Calculated properties

1. bare TiN(100), TiBr4 adsorbed on a full inhibitor layer of butanethiol (bound by BuSH → C4H9S* + ½ H2; 5.6 per nm²), 1.78 nm² cell: r²SCAN+rVV10 (remark: the reference layer relaxed to a lower form) nearest-neighbor distance from the molecule's Ti to inhibitor H 3.15 angstrom, vertical position of the precursor's Ti atom relative to the topmost non-hydrogen atom of the unperturbed layer, positive above 3.7 angstrom, net Bader charge of the adsorbed molecule -0.18 e